First-principles data

β-Ga2O3 in C2/m, Li on Ga's site next to Si on Ga's site, charge 0, spin 1/2, on the Ga site with 4 O at a mean 1.84 Å and the Ga site with 4 O at a mean 1.84 Å, about C1 symmetry, nucleus: Ga with 4 O at 1.81 to 1.89 Å, 1.89 Å from the atom with the most spin | PBEsol on HSE06 geometries (remark: the isotropic part lacks core polarization) | isotropic ⁶⁹Ga hyperfine coupling a -71.8 MHz | axial ⁶⁹Ga hyperfine coupling b (A∥ = a + 2b) 1.47 MHz